a-SiO2 (4.1 OH/nm²), reaction O-H* + Ge2H6 → O-GeH2(GeH3)* + H2, lateral cell area 1.45 nm², under 10 Pa of gas by transition-state theory on ωB97M-V//r²SCAN+rVV10 (remark: not checked against measurements; one patch of a glass that a learned potential made; the slab has a lower form) => log10 of the first-order rate constant for desorption of the gaseous product in s⁻¹ at 250 °C 12.6